DFT results

Compound & Symmetry & Functional & Permittivity at 633 nm (ε1) & Permittivity at 633 nm (ε2) \\
\hline
tetragonal SnNi₁₅Hf₄ & P4/mmm & r2SCAN & 3.7 & 34 \\
tetragonal GaCo₄Fe₃ & P4/mmm & r2SCAN & -2.8 & 26 \\
LaNi3Si2 & P63/mmc & r2SCAN & 0.45 & 14 \\
rhombohedral Ga₇Pd₂Mg₃ & R3̄m & r2SCAN & -16 & 24 \\
Ag2PtIn & P4/mmm & r2SCAN & -6.4 & 9.0 \\
Ni4InSb12 & Im-3 & r2SCAN & 2.9 & 28 \\
tetragonal Pd₆FeZr & P4/mmm & r2SCAN & 15 & 33 \\
YIrZn2 & Pnma & r2SCAN & 3.5 & 17 \\
rhombohedral AuAgPdLa & R3m & r2SCAN & -2.8 & 11 \\
tetragonal Zn₃Hf₂Mg & P4/mmm & r2SCAN & -0.91 & 17 \\
Pd2Pt3Al2 & C2/m & r2SCAN & -5.2 & 21 \\
rhombohedral ZnRu₂NiSc₄ & R3̄m & r2SCAN & -0.83 & 11 \\
tetragonal AgSbSe₂ & I4₁/amd & r2SCAN & 6.7 & 21 \\
tetragonal SnNi₄Sr₂Sb₃ & P4̄m2 & r2SCAN & -3.1 & 9.2 \\
orthorhombic CuNiFe & Imm2 & r2SCAN & -3.6 & 25 \\
Fe5Rh & Cmmm & r2SCAN & -3.9 & 23 \\
monoclinic Au₅Ag₅Cu₂ & C2/m & r2SCAN & -13 & 2.8 \\
Ag7Al2 & P-3m1 & r2SCAN & -14 & 1.7 \\
Sr2Pd2Ag3 & C2/m & r2SCAN & -3.5 & 11 \\
tetragonal Pt₃RhBa₂Sb₄ & P4̄m2 & r2SCAN & -1.3 & 11 \\
monoclinic InCu₂Pd₈ & C2/m & r2SCAN & -9.9 & 19 \\
tetragonal Mn₁₂Er & I4̄m2 & r2SCAN & 2.1 & 17 \\
FrRu2O8 & R-3m & r2SCAN & 5.0 & 0.01 \\
rhombohedral Ga₂CuPd₄Ca & R3̄m & r2SCAN & -5.1 & 14 \\
orthorhombic Ag₂PdCa & Cmcm & r2SCAN & -6.6 & 9.1 \\
tetragonal AgPt₂Mg₂Sc₅ & P4/mbm & r2SCAN & -2.3 & 15 \\
Pt7Cu2 & P-31m & r2SCAN & -19 & 20 \\
orthorhombic Al₅Ag₅Sr₂ & Amm2 & r2SCAN & -2.5 & 26 \\
monoclinic Pt₂La₃Si₄ & C2/m & r2SCAN & 2.2 & 12 \\
orthorhombic Ag₄Ca₃Si₄ & Immm & r2SCAN & -1.7 & 9.2 \\
orthorhombic AgRhBa₂ & Amm2 & r2SCAN & 0.49 & 15 \\
Sc2Ru12P7 & P-6 & r2SCAN & 7.4 & 26 \\